Computed values

Crystal	Symmetry	System	Method	Result
cubic TiNbVW	F-43m, no. 216	at a pressure of 1.5 GPa	r²SCAN+D3(BJ)	DOS within ~0.2 eV of EF 1.563 states/eV per atom; mean Fermi speed 3.969 10⁵ m/s
orthorhombic Pb2SnS3	Immm, no. 71	(010)-plane biaxial strain: +1.5%	BLYP	E(ε) − E(0) 4.299 meV per atom; ⟨σ∥⟩ (tension positive) 1.601 GPa
tetragonal ordered Sc0.2Al0.8N	I-4m2, no. 119	-	PET-OMat-S+D3(BJ) (machine-learned potential)	stiffness matrix element C44 99.32 GPa; Hill-averaged Poisson ratio 0.291; vL (polycrystal) 9.556 km s⁻¹; transverse elastic wave velocity in the polycrystal 5.185 km s⁻¹; Debye temperature from elastic constants 770.9 K
ZrV2S2Se4	C2	-	rev-vdW-DF2	net magnetization 0.2 Bohr magnetons per atom